Calculated properties

- Ti5InBi2 [#140]: r2SCAN colour CIELAB (L*) 72, colour CIELAB (a*) 3, colour CIELAB (b*) 0.00, colour CIELAB (C*) 3
- CdGaIO6 [P-31c]: r2SCAN calculated least direct gap 2.39 eV, calculated band gap with spin-orbit coupling 2.31 eV
- Zr5Ti [#38]: r2SCAN mean Bader charge (Zr) -0.05 e, mean Bader charge (Ti) 0.23 e
- Ag5Al [#189]: r2SCAN electrons per atom (filled shells, Ag 4d) 9.8, band centre from the Fermi level (filled shells, Ag 4d) -5.12 eV, electrons per atom (filled shells, Al 3p) 2.8, band centre from the Fermi level (filled shells, Al 3p) -3.32 eV
- Au4In [#12]: r2SCAN shear modulus 17.5 GPa, Young's modulus 50.4 GPa, Poisson ratio 0.44, density 16.5 g/cm³, hydrostatic bulk modulus 133 GPa, universal anisotropy index 0.94
- LaAuSi2 [Cmcm]: r2SCAN elastic constant (C11) 162 GPa, elastic constant (C12) 81.8 GPa, elastic constant (C13) 52.8 GPa, elastic constant (C22) 186 GPa, elastic constant (C23) 76.9 GPa, elastic constant (C33) 155 GPa
- orthorhombic silver nitrate: r2SCAN calculated band gap 2.40 eV
- SrYNpO6 [#163]: r2SCAN + spin-orbit coupling valence spin splitting 0.00 meV, valence spin splitting coefficient α 0.00 eV Å, conduction spin splitting 0.00 meV, conduction spin splitting coefficient α 0.00 eV Å